Simulation summary

SrTe3 [P-421m] by vdW-DF3-opt2 -> polycrystalline shear modulus in the Voigt-Reuss-Hill approximation 20.93 GPa, Young's modulus (Voigt–Reuss–Hill average) 52.49 GPa, elastic modulus C11 53.17 GPa, elastic modulus C12 32.26 GPa, elastic modulus C13 20.66 GPa
orthorhombic La6GeSb2 [Amm2] by SevenNet-0 (machine-learned potential) (remark: doubtful) -> lowest ω_opt(Γ) (< 0 if imaginary) 22.47 cm^-1
Ca2LaBiO6 [R-3] by DFT-PBEsol -> formation energy -2.48 eV atom⁻¹
AuCu3-type UPb3 [Pm-3m] by DFT-PBEsol -> bulk modulus K 66 GPa
Hf2TaS5Te [P3m1], +1.6% biaxial strain in the (0001) plane, other dimensions held by HSE06+D3(BJ) -> theoretical VBM–CBM gap 0.00 eV
orthorhombic ZnSiO3 (zinc metasilicate) [Pnma], cell parameters taken from ZnGeO3 by DFT-PBEsol -> electron band mass 0.24 mₑ
tetragonal Cr3Rh4 [I4/mmm] by PET-OMat-S (machine-learned potential) -> average volume per atom 13.1 Å^3/atom
monoclinic CuAgZnSiSe2Te2 [C2] by HLE16 -> theoretical VBM–CBM gap 0.74 eV
A15 V3Au [Pm-3n] by HSE03 -> DOS near E_F (about ±0.2 eV) 1.107 states/eV per atom, polycrystalline shear modulus in the Voigt-Reuss-Hill approximation 100.4 GPa, Young's modulus (Voigt–Reuss–Hill average) 260.5 GPa, elastic modulus C11 430.4 GPa, elastic modulus C12 106.1 GPa, elastic modulus C44 72.07 GPa
cubic Cs2AgRhF6 [Fm-3m] by DFT-r2SCAN -> median of the optical transition energies 10.12 eV
cubic ZrFe2Sn [Fm-3m] by r²SCAN+SOC (remark: doubtful: a missing or small moment may come from starting with too little spin, or none) -> electron band mass 1.13 mₑ
monoclinic MnFe5CoGe [P2/m], ordered P2/m structure with 32% unlike-atom pairs by DFT-r2SCAN -> formation energy -0.09 eV atom⁻¹